Simulation summary

Si substituting for Ga complexed with H at an interstitial site in cubic gallium(III) arsenide (charge +1, spin 1/2, about C3v symmetry, nucleus: As with 4 Ga at 2.44 to 2.45 Å, 8.5 Å from the atom with the most spin, mean of 3 alike) was studied in HSE06 (remark: this charge is never the stable one; the isotropic part lacks core polarization; in a test radical the isotropic part was over 25% off the all-electron value), where its principal ⁷⁵As hyperfine value (smallest in size) equals 12.3 MHz, its principal ⁷⁵As hyperfine value (middle in size) equals 12.5 MHz and its principal ⁷⁵As hyperfine value (largest in size) equals 19.2 MHz.